{"formula": "AlBP2", "sg": "R3m, No. 160", "xc": "DFT (PBEsol)", "bulk modulus [GPa]": 109}
{"formula": "Tm2PdPtP2", "sg": "P-4m2, No. 115", "xc": "PET-OMat-S (machine-learned potential)", "bulk modulus [GPa]": 103}
{"formula": "ScPd2Ga4", "sg": "R-3m, No. 166", "xc": "HSE06 hybrid DFT", "bulk modulus [GPa]": 108}
{"formula": "silver antimony telluride", "sg": "Cmmm, No. 65", "case": "cell parameters taken from AuSbTe2", "xc": "DFT (PBEsol)", "bulk modulus [GPa]": 70, "experiment": "unstrained AgSbTe2 (Fm-3m): bulk modulus 45 GPa"}
{"formula": "Ba4SbI5", "sg": "Immm, No. 71", "xc": "PET-OMAD-S (machine-learned potential)", "bulk modulus [GPa]": 17}
{"formula": "YCuPb", "sg": "P63/mmc", "xc": "SevenNet-0 (machine-learned potential)", "bulk modulus [GPa]": 66}
{"formula": "Hf3Zr3CoBi2", "sg": "P-62m, No. 189", "xc": "SevenNet-l3i5 (machine-learned potential)", "bulk modulus [GPa]": 113}
{"formula": "TiIr2", "sg": "Cmmm", "xc": "PET-MAD-S 1.6 (machine-learned potential)", "bulk modulus [GPa]": 248}
{"formula": "CaLaGdCu6", "sg": "P6_3/mmc, No. 194", "xc": "r2SCAN meta-GGA", "bulk modulus [GPa]": 71}
{"formula": "Mo2CrTiN4", "sg": "P-3m1", "xc": "DFT (PBEsol)", "bulk modulus [GPa]": 352}
{"formula": "ScIrNiGa", "sg": "P6_3mc, No. 186", "xc": "PET-OMat-S (machine-learned potential)", "bulk modulus [GPa]": 135}
{"formula": "Ba2RuFeO6", "sg": "Fm-3m, No. 225", "xc": "PET-OMat-S (machine-learned potential)", "bulk modulus [GPa]": 144}
{"formula": "Na2CuCl3", "sg": "I4/mmm, No. 139", "xc": "MACE-MPA-0 (machine-learned potential)", "bulk modulus [GPa]": 25}
{"formula": "Sc2PtGa", "sg": "P4/mmm, No. 123", "case": "cell parameters taken from Sc2CoGa", "xc": "r2SCAN meta-GGA", "remark": "doubtful: differences from other cells or methods may come from unequal k-meshes, smearings or other settings", "bulk modulus [GPa]": 135}
{"formula": "Cr5Mo4Fe", "sg": "P4/mmm, No. 123", "xc": "SevenNet-l3i5 (machine-learned potential)", "bulk modulus [GPa]": 216}
{"formula": "Ti6PdSe2", "sg": "P-62m", "xc": "r2SCAN meta-GGA", "bulk modulus [GPa]": 142}
{"formula": "Nb4W2CoNi", "sg": "R-3m, No. 166", "xc": "MACE-MPA-0 (machine-learned potential)", "bulk modulus [GPa]": 211}
{"formula": "MgZrIrAl", "sg": "F-43m, No. 216", "xc": "MACE-MPA-0 (machine-learned potential)", "bulk modulus [GPa]": 158}
{"formula": "Pd5CuCd4", "sg": "P4/mmm, No. 123", "xc": "PET-OMat-S (machine-learned potential)", "bulk modulus [GPa]": 116}
{"formula": "Al2Ga6P2Sb5As", "sg": "Cm, No. 8", "xc": "PET-OMAD-S (machine-learned potential)", "bulk modulus [GPa]": 57}
{"formula": "CoRuNi2Cu8", "sg": "I4/mmm", "xc": "r2SCAN meta-GGA", "bulk modulus [GPa]": 184}
{"formula": "Zn2SeO", "sg": "P-4m2, No. 115", "xc": "DFT-LDA", "bulk modulus [GPa]": 111}
{"formula": "Cd3BeSe4", "sg": "R3m, No. 160", "xc": "HSE06 hybrid DFT", "bulk modulus [GPa]": 54}
{"formula": "cadmium telluride", "sg": "Pnma, No. 62", "case": "cell parameters taken from HgTe", "xc": "rev-vdW-DF2", "bulk modulus [GPa]": 21, "experiment": "unstrained CdTe (F-43m): bulk modulus 42.1 GPa"}
{"formula": "NbRh", "sg": "Pmma, No. 51", "xc": "r2SCAN meta-GGA", "bulk modulus [GPa]": 234}
{"formula": "CoCuP", "sg": "F-43m, No. 216", "xc": "DFT (PBEsol)", "bulk modulus [GPa]": 188}
{"formula": "In2Al4As3P3", "sg": "P3m1, No. 156", "xc": "r2SCAN meta-GGA", "bulk modulus [GPa]": 76}
{"formula": "Al2TeS4", "sg": "C2/m, No. 12", "xc": "rev-vdW-DF2", "bulk modulus [GPa]": 22}
{"formula": "GaAl4BP6", "sg": "P3m1", "case": "on the lattice of GaAl4BAs6", "xc": "r2SCAN meta-GGA", "bulk modulus [GPa]": 56}
{"formula": "V3Al", "sg": "Cmcm", "xc": "PET-OMAD-S (machine-learned potential)", "bulk modulus [GPa]": 156}
{"formula": "SnPd2Te3Se3", "sg": "P3m1", "xc": "MACE-MPA-0 (machine-learned potential)", "bulk modulus [GPa]": 30}
{"formula": "oxygen", "sg": "Cmcm, No. 63", "case": "P-1 symmetry prior to optimization", "xc": "optB88-vdW", "bulk modulus [GPa]": 20, "experiment": "O2 (solid): bulk modulus 3.6 GPa (7 K)"}